Computed values

At the DFT (PBEsol) level, ZnPtO3 [R3c] (remark: doubtful) shows a relative permittivity ε_r (electronic contribution, averaged over directions) of 10.52 and an orientationally averaged refractive index in the long-wavelength limit of 3.243.
At the DFT (r2SCAN) level, Na2AcYTe3S [Pm] shows a relative permittivity ε_r (electronic contribution, averaged over directions) of 5.680 and an orientationally averaged refractive index in the long-wavelength limit of 2.383.